compound, case, functional, remark, result
a free-standing (011) film of 8 cation layers cut from monoclinic (P21/c) HfO2, with 1 NH3 taken up on each face per 37 Å² cell, r²SCAN+rVV10, not checked against measurements; sensitive to the arrangement of H; the k-mesh can miss a band edge, "electron affinity from the bulk CBM, averaged over both surfaces 1.60 eV"
"slab model of the monoclinic ZrO2 (-111) surface (P21/c, free-standing, 6 cation layers)", before adsorption, one-shot HSE06 on r²SCAN+rVV10 orbitals and geometries, not checked against measurements; the k-mesh can miss a band edge, "electron affinity from the bulk CBM, averaged over both surfaces 2.58 eV"
free-standing (111) slab of polar orthorhombic (Pca21) Hf0.5Zr0.5O2 with 5 cation layers, "polarized along c, alternating planes of hafnium and zirconium, 1 oxygen per 45 Å² of each face exchanged for 2 fluorine apiece", r²SCAN+rVV10, not checked against measurements; the k-mesh can miss a band edge, "Eea relative to the bulk conduction-band edge (positively polarised face) 2.88 eV; electron affinity (EA) based on the bulk conduction band edge, on the face with negative polarisation charge 4.37 eV"
a free-standing (110) film of 13 cation layers cut from anatase (I41/amd) TiO2, bare, r²SCAN+rVV10, not checked against measurements; the k-mesh can miss a band edge, "electron affinity from the bulk CBM, averaged over both surfaces 4.78 eV"
"freestanding corundum-type Ga2O3 (α phase, R-3c) nanosheet with (01-12) faces and a thickness of 7 cation layers", "indices in the a, b, c = 5.0, 5.0, 13.4 Å setting, adsorbate-free", r²SCAN+rVV10, not checked against measurements; the k-mesh can miss a band edge, "electron affinity (EA) from the bulk conduction band minimum, higher-vacuum-level face 5.14 eV; E_vac − E_CBM(bulk) at the face with the lower vacuum level 3.82 eV"